| compound | symmetry | theory | remark | ΔHf [eV/atom] |
|---|---|---|---|---|
| MgZnSe2 | Pmn21 | MS1 | doubtful: it relaxed to a cell whose proportions differ from the given one's by over 8% | -1.0 |